AlBO4Sr (#56); r²SCAN; quadrupole coupling size (Al) 8.96 MHz; highest NQR line (Al) 2.60 MHz; field gradient Vzz (B) 2.61 ×10²¹ V/m²; field gradient's asymmetry (B) 0.19; quadrupole coupling size (B) 2.57 MHz; highest NQR line (B) 1.29 MHz
Bi2Ir2NbSc (#31); r²SCAN; r2SCAN gap without the coupling 0.51 eV
BaPdIn4 (Pmma); r²SCAN; calculated band gap 0.00 eV
GaSnV (#62); r²SCAN; states at Fermi level with spin-orbit coupling 0.38 per eV per atom